DFT results

Within hybrid DFT (HSE06), Ag2Nb(S2)(P2S6) (#62) is found to have an E_form of -0.48 eV atom⁻¹. Within r²SCAN0, calomel (mercury monochloride) is found to have an E_form of -0.76 eV atom⁻¹. Experimentally, HgCl (I4/mmm) has a formation enthalpy of -265.22 kJ/mol for Hg2Cl2 (298 K). ceria (CeO2) (Fm-3m) (on the r2SCAN structure) was studied in RPA, where its E_form equals -3.70 eV atom⁻¹. As measured, it has a formation enthalpy of -258.8 kcal/mol, or -3.7409 eV/atom (cerianite). MgCu2-type ZrZn2 was studied in optB88-vdW, where its E_form equals -0.29 eV atom⁻¹. Experimentally, ZrZn2 (Fd-3m) has a formation enthalpy of -148 kJ/mol (298 K).